Simulation summary

RuF2 adsorbed on Ru/Si-terminated CsCl-type RuSi(110); rev-vdW-DF2; minimum adsorbate–surface Ru–Si distance 2.30 Å; shortest Ru(adsorbate)–Ru(surface) bond length 2.78 Å; minimum adsorbate–surface F–Ru distance 2.20 Å; length of the Ru–F bond in the adsorbed state 1.99 Å